DFT results

1. InGaZnO₄ (P2/m, no. 10), vacancy-vacancy pair (Vac_In–Vac_O), Ga and Zn ordered in rows, charge 0, spin 1/2, on the In site with 6 O at a mean 2.19 Å and the O site with 3 In and 1 Zn at a mean 2.12 Å, about Cs symmetry, nucleus: Zn with 5 O at 1.97 to 2.20 Å, 2.02 Å from the atom with the most spin: r2SCAN on HSE06 geometries ⁶⁷Zn quadrupolar coupling constant CQ -10.9 MHz, Voronoi spin population of the atom 0.025 electrons
2. ZnO, N-vacancy pair (N_O–Vac_O), charge +2, spin 1/2, about Cs symmetry, nucleus: Zn with 1 N at 1.88 Å and 2 O at 1.89 Å, 1.88 Å from the atom with the most spin: r2SCAN on HSE06 geometries ⁶⁷Zn quadrupolar coupling constant CQ 65.3 MHz, Voronoi spin population of the atom 0.018 electrons